r2SCAN-D4//rev-vdW-DF2 gives solid C14H42Si7 (SMILES C[Si](C)(C)[Si]1([Si](C)(C)C)[Si](C)(C)[Si](C)(C)[Si](C)(C)[Si]1(C)C) (molecular solid, space group C2, 2 formula units in the primitive cell) (remark: the same calculation in rev-vdW-DF2 missed its lab check on differences between like compounds) a ΔE_sub (static, no vibrations) of 104.0 kJ mol⁻¹, a latent heat of sublimation at 298 K, estimated by subtracting 2RT from the static energy of 99.0 kJ mol⁻¹ and a D4 vdW part of the vibrationless sublimation energy of 80.4 kJ mol⁻¹.
r2SCAN+rVV10 predicts that the band of the twist of CH2 bonded to two C (one mode per cell) at the reacting site after the step O-H* + Si(nPr)Cl3 → O-Si(nPr)Cl2* + HCl on a-SiO2 terminated by OH at an areal density of 4.1 nm⁻² (slab model with a cell area of 1.5 nm²) (remark: such values missed their lab check in r2SCAN+rVV10; one small patch, and a learned potential made the glass; the product may have lower forms) has a harm. freq. of 1328 1/cm and a harmonic band position after H → D exchange of 973 1/cm.
r2SCAN-D4//ωB97X-D3(BJ) predicts that dissociative electron attachment to gas-phase WF5Cl yielding F⁻ and WF4Cl (remark: not checked against measurements) has a thermochemical threshold at 0 K of 1.76 eV.
ωB97M-V/C-PCM//B3LYP-D4 with no outer waters and a literature proton hydration energy predicts that the dissociation of [VO2(H3PO4)(H2O)3]⁺ into [VO2(H2PO4)(H2O)3] and H⁺ in aqueous solution (ligand, in any protonation state: phosphate) (remark: the same calculation in ωB97M-V/SMD missed its lab check) has an acid dissociation constant (pKa) at 25 °C of -7.7.
RPBE on rescaled rev-vdW-DF2 geometries predicts that Si-terminated PtSi(011) with one Pt atom 4.0 Å below the surface replaced by Mo (lattice parameters b < a < c) (remark: the same calculation in rev-vdW-DF2 missed its lab check on pure metals) has a substitution energy of Mo for Pt relative to bulk Mo and bulk Pt of 0.89 eV.
rev-vdW-DF2 predicts that the B-transfer step from adsorbed BBB to the Rh(211) surface, BBB* → B2* + B* (remark: this method missed its lab check; the surface itself rearranges; the saddle has no imaginary mode on a rigid slab) has a barrier height from the adsorbed reactant to the transition state of 0.24 eV.
RPBE//rev-vdW-DF2 predicts that SiH4* dissociation to SiH3* + H* on the NiSi(111) surface exposing both Ni and Si (remark: the saddle is mainly another motion than the bond's breaking) has a transition-state energy relative to the gas-phase reactant of 0.38 eV.
r²SCAN predicts that Mg-doped wurtzite ZnO with Mg on 66.7% of cation sites (Mg32Zn16O48 SQS (one configuration), (0001) film strained biaxially by -2%, homogeneous +P to -P or reverse switching through the layered hexagonal structure) has a spontaneous polarization Ps (half the switched charge along c) of 87.6 μC cm⁻².
HSE06 predicts that Pb on Hf's site in HfO2 in P42/nmc (remark: this charge state isn't settled) has a Pb–O nearest-neighbour bond length for charge -3 of 2.41 Å and an off-centre displacement of the Pb atom at charge -3 of 0.05 Å.
PBEsol (partly with r2SCAN force constants) + T-matrix and Boltzmann transport predicts that interstitial Co in C in Fd-3m (charge -1, no free-carrier scattering, 1e20 defects/cm³) (remark: the same calculation in r2SCAN missed its lab check on dopants that give free carriers; from a small supercell, whose images affect the defect strongly) has a mean phonon-defect scattering rate at 4 THz (force-constant perturbation only) of 5.3 ns⁻¹, a mean phonon-defect scattering rate at 6 THz (force-constant perturbation only) of 52 ns⁻¹, a mean phonon-defect scattering rate at 8 THz (force-constant perturbation only) of 380 ns⁻¹, a mean phonon-defect scattering rate at 12 THz (force-constant perturbation only) of 240 ns⁻¹, a mean phonon-defect scattering rate at 16 THz (force-constant perturbation only) of 210 ns⁻¹ and a mean phonon-defect scattering rate at 24 THz (force-constant perturbation only) of 180 ns⁻¹.
HSE06 predicts that the bromine interstitial (Br_i) in bixbyite indium sesquioxide in Ia-3, #206 (lowest-energy state along the hop path) (remark: a rival form or path lies close; not checked against measurements) has a minimum eigenvalue of the elastic dipole tensor P(q = +1), electron chemical potential at the VBM (positive for a defect that expands the host) of 18.4 eV, an intermediate principal double-force moment of the defect (elastic dipole, positive = expansive), charge +1, Fermi level at the top of the valence band of 25.1 eV and a highest principal component of the elastic dipole tensor, P_max (charge state +1, Fermi level at the valence band maximum, positive for expansion of the host) of 35.2 eV.
B3LYP-D4/C-PCM predicts that the splitting of the silicon model compound Si(SiH3)(OH)2-SiH3 at the Si-Si bond by HF in water (associative pathway, 3 additional explicit waters, etchant concentration 1 mol/L) (remark: this method missed its lab check) has a free energy difference at 25 °C between the two points that fix the ωB97M-V barrier (upper minus lower) of 89.1 kJ mol⁻¹.
PBEsol on r2SCAN geometries predicts that aluminum diffusing by the vacancy mechanism in MoSi2 (moly disilicide) in I4/mmm, #139 (substitutional on the Si site, paired with a Si vacancy, chemical potentials limited by the elemental phases or spontaneous vacancy formation, competing compounds neglected) (remark: the same calculation in r2SCAN missed its lab check; may not be converged with the cell's size; diffusion in real samples may be far faster) has an activation energy for diffusion including vacancy formation in the molybdenum-rich limit of 2.41 eV and an activation energy for diffusion including vacancy formation in the silicon-rich limit of 3.32 eV.
r2SCAN+rVV10 gives the reaction N(surface) + H2O(g) + 1/2 H2(g) → O(surface) + NH3(g) on initially bare cubic TaN(100), after replacing 10.4 N per nm² by O (0.77 nm² cell) (remark: not checked against measurements; a rebuilt layer, which a real surface needn't reach; the starting surface has a lower form) a mean energy change of the reaction on going from zero to this coverage of -1.24 eV and a ΔEr averaged over the coverage interval starting at 7.8 nm⁻² and ending at this coverage of -1.46 eV.
r²SCAN gives an O atom (bonded to 3 In and 1 Zn; 3.57 Å from the defect) at an O vacancy (charge +2; the missing O was bonded to 3 In and 2 Zn; nearest metals In at 2.0 Å, In at 2.4 Å, Zn at 2.5 Å, Zn at 2.7 Å and In at 2.7 Å) in amorphous In-Zn oxide (In:Zn = 1:1) (remark: not checked against measurements; a learned potential made the glass; without the cell's charged background, about 0.2 eV higher per unit of positive charge; with the core hole its sign may differ) an O 1s BE shift (initial state only) vs. mean O BE of the defect-free film of 0.39 eV and an initial-state O 1s core-level binding energy shift relative to the same atom in the defect-free structure of 0.16 eV.
PBEsol + transition-state theory with r2SCAN vibrations gives a titanium interstitial (Ti_i) in Al2 Ti1 in Cmmm, #65 (in the setting with a < b) (remark: the same calculation in r2SCAN missed its lab check on diffusion in compounds; a lower path may exist; may not be converged with the cell's size) a base-10 logarithm of the c-axis defect diffusivity in cm²/s at 300 °C of -12.9.
HSE06 on r2SCAN geometries predicts that a Ga atom (bonded to 5 O; 3.94 Å from the defect) at interstitial H (charge -1; as a hydroxyl; nearest metals Ga at 2.4 Å, Zn at 2.6 Å, In at 2.6 Å, Ga at 3.0 Å and Ga at 3.1 Å) in underdense amorphous InGaZnO4 of density 4.75 g/cm³ (remark: such values missed their lab check; a learned potential made the glass; metals trap two of the electrons, and in HSE06 such forms are almost never as stable as charge +1; includes a lasting rearrangement of the glass) has a nuclear quadrupole coupling constant C_Q of ⁷¹Ga of -8.7 MHz.
a collision-limit estimate on CCSD(T)//PBE0-D3(BJ) predicts that the gas-phase reaction Si(vinyl)4 → Si(vinyl)3 + vinyl (remark: not checked against measurements) has a log10(k∞,max/s⁻¹) at 200 °C of -24.9, a log10(k∞,max/s⁻¹) at 300 °C of -17.1 and a log10(k∞,max/s⁻¹) at 400 °C of -11.7.
ωB97M-V without VV10//ωB97X-D3(BJ) gives gaseous MoCl3(NMe2) (name: trichloro(dimethylamido)molybdenum) a net dipole moment of 5.16 D.
optB88-vdW//rev-vdW-DF2 predicts that bond scission in CH2CC* to give CH2C* and C* on a β-Mo2N(001) slab terminated by Mo and N atoms (remark: not checked against measurements; the program warned about an electronic state) has a ΔEr (each adsorbed species calculated separately) of -0.64 eV.
HSE06 on r2SCAN+rVV10 geometries predicts that an R-type WS2/MoS2 heterobilayer (WS2 on top) with AbA CaC stacking (sites lettered from the bottom, anions in capitals, strained to a common lattice, in an applied vertical field D/ε0, positive upward, atoms held fixed, steps are vacuum above minus below, without the applied field's own drop) (remark: not checked against measurements) has a Δφ (D/ε0 = -2 V/nm) of -1946.4 mV, a Δφ (D/ε0 = 0 V/nm) of 72.8 mV and a Δφ (D/ε0 = 2 V/nm) of 2093.3 mV.
r2SCAN + T-matrix and Boltzmann transport predicts that O on P's site in zinc-blende BP in F-43m (charge -1, O relaxed off the site, no free-carrier scattering, 1e20 defects/cm³) (remark: this method missed its lab check on dopants that give free carriers) has a κph at room temperature for a 20 nm phonon-boundary scattering length of 24.8 W m-1 K-1, a κph at room temperature for a 100 nm phonon-boundary scattering length of 50.3 W m-1 K-1 and a κph at room temperature for a 1000 nm phonon-boundary scattering length of 84.6 W m-1 K-1.
CCSD(T)//ωB97X-D3(BJ) gives electron-impact ion-pair formation from gas-phase SiH3(NiPr2) giving SiH2(NiPr2)⁺ and H⁻ (remark: not checked against measurements) a thermochemical threshold at 0 K of 9.02 eV.
scalar-relativistic MP2 gives an isolated pair of neutral V and Cu atoms (lowest electronic state found, relative to the separate atoms) (remark: not checked against measurements; less sure, as one determinant describes the pair poorly) a potential energy of interaction with the atoms 1.1 Å apart of 43.89 eV, a potential energy of interaction with the atoms 1.2 Å apart of 26.54 eV and a potential energy of interaction with the atoms 1.3 Å apart of 16.23 eV.